DFT results

Calculations on tetragonal Mg3Ga2P4 (P-42m) with r2SCAN yield a ΔE_f of -0.5 eV per atom.

With r2SCAN+rVV10, we obtain for rhombohedral CsTi6InSnBi4 (R3m) a ΔE_f of -0.3 eV per atom.